Calculated properties

At the PBE0-D3(BJ)//ωB97X-D3(BJ) level, the gas-phase reaction MoOCl$_{3}$I + HI → MoOCl$_{2}$I$_{2}$ + HCl (remark: the same calculation in ωB97M-V missed its lab check on activation energies) shows a ΔH‡ (298 K, singlet path, vs. separated reactants) of 34.4 kJ/mol.